Calculated properties

Ar hopping between interstitial positions in Mo [Im-3m, no. 229] (at the highest saddle for diffusion in three dimensions, Ar next to 5 Mo) was studied in r²SCAN, where its nearest Ar–Mo separation equals 2.19 angstrom, its shortest distance from Ar to any Mo site of the undistorted host lattice equals 1.60 angstrom and its jump length λ of the argon atom equals 1.12 angstrom.